Calculated properties

wurtzite aluminum nitride, $\mathrm{Ga_{Al}}$–$\mathrm{Vac_{Al}}$ complex, total spin moment of 3 μB in the 0 charge state and 2 μB in the -1 charge state by DD-r2SCAN + one-dimensional multiphonon theory with HSE06 coupling (remark: the carrier changes its orbital on the way; from an extrapolated curve; other routes probably dominate; such values missed their lab check badly, and real capture can be far faster) -> direct multiphonon capture cross-section at 300 K (hole capture at charge -1) 6.3e-23 cm²
IGZO (P2/m), $\mathrm{N_{O}}$–$\mathrm{Vac_{Zn}}$ complex, ordered cations, on the O site with 3 In + 1 Zn neighbours (mean 2.12 Å), after electron capture on the O site with 2 Ga + 2 Zn neighbours (mean 1.99 Å), spin 0 μB at +3 and 1 μB at +2 by r2SCAN + one-dimensional multiphonon theory with HSE06 coupling (remark: it has rearranged away from the named sites; the same atoms are lower as another defect; from an extrapolated curve; other routes probably dominate; such values missed their lab check badly, and real capture can be far faster) -> direct multiphonon capture cross-section at 300 K (electron capture at charge +3) 7.5e-15 cm²
c-indium oxide, $\mathrm{Sn_{In}}$–$\mathrm{Vac_{O}}$ complex, at the In site with 6 O neighbors (average distance 2.19 Å), spin moment 1 μB in the +2 charge state and 0 μB in the +1 charge state by DD-r2SCAN + one-dimensional multiphonon theory with HSE06 coupling (remark: one charge is never the lowest (negative U); the pair isn't bound at some charges; from an extrapolated curve; near or past the s-wave limit, so it only shows fast capture; such values missed their lab check badly, and real capture can be far faster) -> direct multiphonon capture cross-section at 300 K (electron capture at charge +2) 5e-12 cm²
zincite (zinc oxide), $\mathrm{Os_{Zn}}$, M$_{tot}$ = 2 μ_B at q = +2, M$_{tot}$ = 3 μ_B at q = +1, metastable state at q = +2 by HSE06 + one-dimensional multiphonon theory (remark: a lower electronic state was found; the spin is unsure; from an extrapolated curve; other routes probably dominate; such values missed their lab check badly, and real capture can be far faster) -> direct multiphonon capture cross-section at 300 K (electron capture at charge +2) 7e-15 cm², direct multiphonon capture cross-section at 150 K (electron capture at charge +2) 3.8e-16 cm², direct multiphonon capture cross-section at 450 K (electron capture at charge +2) 1.9e-14 cm², direct multiphonon capture coefficient at 300 K (electron capture at charge +2) 1.6e-07 cm³/s, activation energy of the capture cross-section near 300 K (electron capture at charge +2) 0.08 eV
monoclinic HfO2 (P21/c), F on O's site next to In on Hf's site, on the O site with 3 Hf neighbours at a mean 2.08 Å, net spin 1 μB at charge -1 and 0 μB at charge -2 by HSE06 + one-dimensional multiphonon theory (remark: one charge is never the lowest (negative U); it has rearranged away from the named sites; one vibration describes it poorly; from an extrapolated curve; such values missed their lab check badly, and real capture can be far faster) -> direct multiphonon capture cross-section at 300 K (electron capture at charge -1) 2e-20 cm², direct multiphonon capture cross-section at 450 K (electron capture at charge -1) 1.5e-18 cm², direct multiphonon capture coefficient at 300 K (electron capture at charge -1) 1.9e-13 cm³/s, activation energy of the capture cross-section near 300 K (electron capture at charge -1) 0.33 eV
hexagonal lanthanum oxide, $\mathrm{Sr_{La}}$, total spin moment of 1 μB in the 0 charge state and 0 μB in the -1 charge state by HISS + one-dimensional multiphonon theory with HSE06 coupling (remark: the same atoms are lower as another defect; the host also self-traps holes; other routes probably dominate; such values missed their lab check badly, and real capture can be far faster) -> direct multiphonon capture cross-section at 300 K (hole capture at charge -1) 1.4e-14 cm²
sinoite (disilicon dinitride oxide), $\mathrm{Co_{Si}}$, total spin moment of 6 μB in the +1 charge state and 5 μB in the 0 charge state by HISS + one-dimensional multiphonon theory with HSE06 coupling (remark: the carrier changes its orbital on the way; near or past the s-wave limit, so it only shows fast capture; such values missed their lab check badly, and real capture can be far faster) -> direct multiphonon capture cross-section at 300 K (hole capture at charge 0) 8.4e-14 cm²
HfZrO4 (Pc), S on O's site, on the O site with 2 Hf + 1 Zr neighbours at a mean 2.11 Å, net spin 0 μB at charge +2 and 1 μB at charge +1, in a metastable form at charge +1 by r2SCAN + one-dimensional multiphonon theory with HSE06 coupling (remark: one charge is never the lowest (negative U); the carrier changes its orbital on the way; one vibration describes it poorly; the host also self-traps holes; such values missed their lab check badly, and real capture can be far faster) -> direct multiphonon capture cross-section at 300 K (hole capture at charge +1) 1.2e-18 cm²
alpha-quartz silica, $\mathrm{S_{O}}$–$\mathrm{H_{i}}$ complex, M$_{tot}$ = 1 μ_B at q = 0, M$_{tot}$ = 0 μ_B at q = -1, metastable state at q = -1 by HSE06 + one-dimensional multiphonon theory (remark: one charge is never the lowest (negative U); one vibration describes it poorly; near or past the s-wave limit, so it only shows fast capture; such values missed their lab check badly, and real capture can be far faster) -> direct multiphonon capture cross-section at 300 K (electron capture at charge 0) 1.1e-13 cm², direct multiphonon capture cross-section at 150 K (electron capture at charge 0) 1.4e-13 cm², direct multiphonon capture cross-section at 450 K (electron capture at charge 0) 9.2e-14 cm², direct multiphonon capture coefficient at 300 K (electron capture at charge 0) 1.8e-06 cm³/s, activation energy of the capture cross-section near 300 K (electron capture at charge 0) -0.01 eV
periclase (magnesium oxide), $\mathrm{Mn_{Mg}}$, total spin moment of 3 μB in the +2 charge state and 4 μB in the +1 charge state by r2SCAN + one-dimensional multiphonon theory with HSE06 coupling (remark: the carrier changes its orbital on the way; other routes probably dominate; such values missed their lab check badly, and real capture can be far faster) -> direct multiphonon capture cross-section at 300 K (hole capture at charge +1) 1.5e-22 cm²
zinc-blende indium phosphide (F$\bar{4}$3m), $\mathrm{Rh_{In}}$, total spin moment of 1 μB in the +1 charge state and 2 μB in the 0 charge state by r2SCAN + one-dimensional multiphonon theory with HSE06 coupling (remark: the spin is unsure; from an extrapolated curve; such values missed their lab check badly, and real capture can be far faster) -> direct multiphonon capture cross-section at 300 K (hole capture at charge 0) 2.9e-16 cm²
wurtzite GaN (P63mc), Li on Ga's site next to Mg on Ga's site, net spin 1 μB at charge -2 and 0 μB at charge -3 by HSE06 + one-dimensional multiphonon theory (remark: the pair isn't bound at some charges; such values missed their lab check badly, and real capture can be far faster) -> direct multiphonon capture cross-section at 300 K (electron capture at charge -2) 4.2e-20 cm², direct multiphonon capture cross-section at 150 K (electron capture at charge -2) 4.2e-21 cm², direct multiphonon capture cross-section at 450 K (electron capture at charge -2) 1.3e-19 cm², direct multiphonon capture coefficient at 300 K (electron capture at charge -2) 1.1e-12 cm³/s, activation energy of the capture cross-section near 300 K (electron capture at charge -2) 0.08 eV
beta-silicon nitride, $\mathrm{Si_{N}}$–$\mathrm{H_{i}}$ complex, on N bonded to 3 Si at 1.74 Å on average, magnetization 0 μB per cell at charge +2 and 1 μB per cell at charge +1, not the lowest-energy form at charge +2 by HISS + one-dimensional multiphonon theory with HSE06 coupling (remark: one charge is never the lowest (negative U); the pair isn't bound at some charges; such values missed their lab check badly, and real capture can be far faster) -> direct multiphonon capture cross-section at 300 K (hole capture at charge +1) 1.2e-18 cm²
3C-SiC (F-43m), Si on C's site, net spin 1 μB at charge +1 and 0 μB at charge 0 by r2SCAN + one-dimensional multiphonon theory with HSE06 coupling (remark: from an extrapolated curve; such values missed their lab check badly, and real capture can be far faster) -> direct multiphonon capture cross-section at 300 K (hole capture at charge 0) 1.4e-14 cm²
CuAu-type InGaAs$_{2}$, $\mathrm{Sb_{Ga}}$, total spin moment of 0 μB in the +2 charge state and 1 μB in the +1 charge state by r2SCAN + one-dimensional multiphonon theory with HSE06 coupling (remark: such values missed their lab check badly, and real capture can be far faster) -> direct multiphonon capture cross-section at 300 K (electron capture at charge +2) 1e-13 cm²
m-zirconia, $\mathrm{Ba_{Zr}}$, total spin moment of 1 μB in the +1 charge state and 0 μB in the 0 charge state by HISS + one-dimensional multiphonon theory with HSE06 coupling (remark: the same atoms are lower as another defect; the host also self-traps holes; near or past the s-wave limit, so it only shows fast capture; such values missed their lab check badly, and real capture can be far faster) -> direct multiphonon capture cross-section at 300 K (hole capture at charge 0) 5.3e-14 cm²
rutile SnO2 (P42/mnm), Ag on Sn's site, net spin 0 μB at charge +1 and 1 μB at charge 0 by HSE06 + one-dimensional multiphonon theory (remark: the carrier changes its orbital on the way; other routes probably dominate; such values missed their lab check badly, and real capture can be far faster) -> direct multiphonon capture cross-section at 300 K (hole capture at charge 0) 6.9e-19 cm², direct multiphonon capture cross-section at 150 K (hole capture at charge 0) 1.1e-18 cm², direct multiphonon capture cross-section at 450 K (hole capture at charge 0) 5.2e-19 cm², direct multiphonon capture coefficient at 300 K (hole capture at charge 0) 6.9e-12 cm³/s, activation energy of the capture cross-section near 300 K (hole capture at charge 0) -0.02 eV
diamond cubic silicon (Fd$\bar{3}$m), $\mathrm{B_{Si}}$–$\mathrm{Si_{i}}$ complex, total spin moment of 1 μB in the 0 charge state and 0 μB in the -1 charge state by HISS + one-dimensional multiphonon theory with HSE06 coupling (remark: one charge is never the lowest (negative U); such values missed their lab check badly, and real capture can be far faster) -> direct multiphonon capture cross-section at 300 K (electron capture at charge 0) 1.4e-14 cm²
zinc-blende gallium phosphide, $\mathrm{Ag_{Ga}}$, total spin moment of 1 μB in the -1 charge state and 0 μB in the -2 charge state by r2SCAN + one-dimensional multiphonon theory with HSE06 coupling (remark: from an extrapolated curve; other routes probably dominate; such values missed their lab check badly, and real capture can be far faster) -> direct multiphonon capture cross-section at 300 K (hole capture at charge -2) 2.7e-21 cm²
β-gallium oxide, $\mathrm{Mg_{Ga}}$–$\mathrm{Vac_{Ga}}$ complex, Ga site of CN 4 (mean Ga–O 1.84 Å) plus Ga site of CN 6 (mean Ga–O 2.00 Å), net spin 1 μB at charge +1, 2 μB at charge 0, metastable at charges +1 and 0 by DD-r2SCAN + one-dimensional multiphonon theory with HSE06 coupling (remark: the same atoms are lower as another defect; may be a broken-symmetry spin state; one charge is never the lowest (negative U); the pair isn't bound at some charges; the carrier's state changes on the way, so the curve is extrapolated; from an extrapolated curve; other routes probably dominate; such values missed their lab check badly, and real capture can be far faster) -> direct multiphonon capture cross-section at 300 K (electron capture at charge +1) 3.7e-24 cm²
zinc-blende gallium arsenide, $\mathrm{Ga_{As}}$, total spin moment of 1 μB in the -1 charge state and 0 μB in the -2 charge state by HSE06 + one-dimensional multiphonon theory (remark: from an extrapolated curve; other routes probably dominate; such values missed their lab check badly, and real capture can be far faster) -> direct multiphonon capture cross-section at 300 K (hole capture at charge -2) 2.5e-19 cm², direct multiphonon capture cross-section at 150 K (hole capture at charge -2) 2.5e-21 cm², direct multiphonon capture cross-section at 450 K (hole capture at charge -2) 5.1e-18 cm², direct multiphonon capture coefficient at 300 K (hole capture at charge -2) 3.8e-12 cm³/s, activation energy of the capture cross-section near 300 K (hole capture at charge -2) 0.19 eV
zinc blende BAs, Cu atom occupying a B lattice site, spin state with total moment 2 μB for defect charge 0 and 1 μB for defect charge -1 by HISS + one-dimensional multiphonon theory with HSE06 coupling (remark: the spin is unsure; from an extrapolated curve; other routes probably dominate; such values missed their lab check badly, and real capture can be far faster) -> direct multiphonon capture cross-section at 300 K (hole capture at charge -1) 1.9e-19 cm²
anatase TiO2 (I41/amd), N on O's site, net spin 1 μB at charge +2 and 0 μB at charge +1, in a metastable form at charge +1 by DD-r2SCAN + one-dimensional multiphonon theory with HSE06 coupling (remark: one charge is never the lowest (negative U); it has rearranged away from the named sites; a lower electronic state was found; one vibration describes it poorly; the host also self-traps holes; such values missed their lab check badly, and real capture can be far faster) -> direct multiphonon capture cross-section at 300 K (hole capture at charge +1) 4.2e-23 cm²
zinc-blende aluminum arsenide (F$\bar{4}$3m), $\mathrm{Al_{As}}$, total spin moment of 0 μB in the +4 charge state and 1 μB in the +3 charge state by HISS + one-dimensional multiphonon theory with HSE06 coupling (remark: one charge is never the lowest (negative U); the repulsion is overstated; such values missed their lab check badly, and real capture can be far faster) -> direct multiphonon capture cross-section at 300 K (hole capture at charge +3) 1.5e-19 cm²